## ordered NbBr₃.₅Cl₀.₅ (Cm)
r2SCAN+D3(BJ)-ATM results
alloy formation enthalpy from the C2/m parent compounds NbCl₄ and NbBr₄: 5.956 meV per atom